Computed values

compound & symmetry & theory & Voigt–Reuss–Hill shear modulus [GPa] & VRH Young's modulus [GPa] & single-crystal elastic constant C11 [GPa] & single-crystal elastic constant C12 [GPa] & single-crystal elastic constant C13 [GPa] & single-crystal elastic constant C33 [GPa] \\
\hline
CePtSi & P6$_{3}$/mmc & r²SCAN & 41.60 & 112.1 & 220.0 & 137.2 & 84.37 & 126.9 \\